DFT results

half-Heusler ScAuPb
functional: r2SCAN
net moment: 0.00 μB per atom

C$_{22}$F$_{14}$ in C2/m, monoclinic
functional: HSE06+D3
net moment: 0.00 μB per atom

SrCaCu(PO$_{4}$)$_{2}$ in P-1, triclinic
functional: r²SCAN+U
net moment: 0.00 μB per atom

Cu$_{2}$BeI$_{4}$ in I-42m, tetragonal
functional: r²SCAN+rVV10
net moment: 0.00 μB per atom

NaInTe2 in I4/mcm
functional: HSE06
net moment: 0.00 μB per atom

ZrNbP in Pnma, orthorhombic
functional: r2SCAN
net moment: 0.00 μB per atom

sillenite Bi$_{12}$ZrO$_{20}$
functional: r2SCAN
net moment: 0.00 μB per atom

ThRhAl in P-62m, hexagonal
functional: r2SCAN
net moment: 0.00 μB per atom